Calculated properties

| formula | symmetry | system | functional | E_vac − EF [eV] |
|---|---|---|---|---|
| Y4Ir2Pd | R-3m | (10-11) surface, 12.3 Å film | DFT (r2SCAN) | 2.8 |